Computed values

DD-PBE0 predicts that V_OH defect (one H inside an O vacancy) in amorphous SnO2 (mean across sites) (remark: a learned potential made the glass; not checked against measurements) has a reaction energy per H of filling the vacancy from H2 gas (negative if favourable) (charge 0 when empty and +1 when filled, Fermi level at the conduction band minimum) of -0.29 eV and a reaction energy per H of filling the vacancy from H2 gas (negative if favourable) (charge +2 when empty and +1 when filled, Fermi level at the conduction band minimum) of -0.07 eV.